DFT results

When the V_In^0 defect in zincblende InP (32 atoms per supercell) is calculated with GGA-PBE, the mean outward shift of the defect site's first shell of neighbours is -0.144 Å and the largest shift of a host atom is 0.144 Å.
We ran PBE0@PBE on a neutral N vacancy (next to 1 B) in AlB2N3 in Cm (30-atom cell) and found that its calculated gap between filled and empty levels is 1.973 eV, its net spin moment of the cell is 1 μB and its largest spin moment on one atom is 0.093 μB.
We ran SevenNet-0+D3(BJ) (machine-learned potential) on Bi4S4I3Cl in Pm and found that its volume is 28.8 Å³/atom.
When a two-dimensional structure of WSTe in P-3m1 (2-layer slab) is calculated with HSE06@PBE, the calculated smallest direct gap is 2.230 eV.